crystal  system  functional  remark  polar displacement of the metals along the metal-oxygen chain axis [Å]
2D NbOBr2 (monolayer, NbOI2 prototype)  at -2% biaxial strain, relaxed from a polar start  DFT (LDA)  the same calculation in r2SCAN+rVV10 missed its lab check; it has no polar well  0.000
2D NbOCl2 (monolayer, NbOI2 prototype)  at -4% biaxial strain, relaxed from a polar start  DFT-PBEsol  the same calculation in r2SCAN+rVV10 missed its lab check; it has no polar well  0.000
NbOI2-type monolayer NbOI2  at +2% biaxial strain, relaxed from a polar start  DFT-PBEsol  the same calculation in r2SCAN+rVV10 missed its lab check  0.144